Calculated properties

Calculations on a neutral O vacancy in MgO (F-43m) (32-atom cell) with r²SCAN yield an average outward movement of the atoms coordinating the defect site of 0.011 angstrom and a max. displacement of host atoms of 0.011 angstrom.
With LDA, we obtain for the (11-20) surface of In2NAs (No. 160) (film thickness 3.9 Å) an electron affinity of 4.1 eV.
Calculations on Rb4PdPtC4 (C2/m) with PBE yield a transverse wave speed c_T in a polycrystalline solid of 1.868 km s⁻¹ and a Debye temperature from elastic constants of 206.6 K.
With HSE06, we obtain for the (100) surface of titanium dioxide(B) (film thickness 17.6 Å) an ionization potential (IP) of 8.5 eV. Measurements on TiO2 (phase not stated) find an ionisation energy of 7.3 eV.
Calculations on ZrTiGe2 (Amm2) with PBE yield a calculated band-gap energy of 0.0 eV.
With LAK, we obtain for a neutral tin monovacancy (VSn) in ordered Sn0.125Ge0.625Si0.25 (No. 156) (32-atom supercell) a DOS near E_F (about ±0.4 eV) of 0.220 states/eV per atom.
Calculations on ZrTaWMoAl12 (No. 25) with EAM (force field) yield a transverse wave speed c_T in a polycrystalline solid of 1.719 km s⁻¹ and a Debye temperature from elastic constants of 225.4 K.
Calculations on the (110) surface of chalcopyrite cadmium tin phosphide (film thickness 4.2 Å) with optB88-vdW yield an electron affinity of 4.4 eV. In the lab, CdSnP2 (chalcopyrite, I-42d) shows an electron affinity of 4.41 eV.
With PET-MAD-S 1.6 (machine-learned potential), we obtain for Ge2Si3C3Sn2 (No. 160) an elastic stiffness coefficient c44 of 63.75 GPa, a Poisson's ratio (Voigt–Reuss–Hill average) of 0.248 and a H_V (empirical estimate) of 10.59 GPa.
With optB88-vdW, we obtain for HfTa3Nb2N6 (No. 8) a DOS near E_F (about ±0.4 eV) of 0.311 states/eV per atom.
With LDA, we obtain for a nanosheet of Sc2SeTe2 (No. 166) (3-layer) a workfunction of 5.4 eV.
With MACE-MPA-0+D3(BJ) (machine-learned potential), we obtain for lanthanum on the barium site (LaBa) (13-fold site) in Ba3Sc2S6 (No. 69) (substitution level 1/9) a substitution energy E_sub of 0.1 eV.
Calculations on the (10-10) surface of Sc2AlN3 (No. 164) (film thickness 10.8 Å) with PBEsol yield an ionization potential (IP) of 4.0 eV.
Calculations on ordered Cs0.5K1.5AgBi (No. 6) with PBE yield a shear modulus (VRH average) of 6.04 GPa, a Hill-averaged Young's modulus of 15.86 GPa, a maximum phonon frequency at Γ (simulation cell) of 156.3 1/cm, an enthalpy of mixing ΔH_mix from the Cmcm end members K2AgBi and Cs2AgBi of 11.38 meV per atom, a Poisson's ratio (Voigt–Reuss–Hill average) of 0.312 and an isotropic aggregate V_P of 2.181 km s⁻¹.
With PBEsol, we obtain for a neutral germanium antisite on the silicon site (GeSi) (site 1 of 2) in GeSi2N4 (No. 11) (28-atom supercell) a calculated max. energy gap near E_F of 3.431 eV and a calculated E_gap (HOMO-LUMO) of 3.431 eV.
With PBE, we obtain for ordered Cd0.75Zn0.25S (No. 156) a calculated max. energy gap near E_F of 1.373 eV and a calculated E_gap (HOMO-LUMO) of 1.373 eV.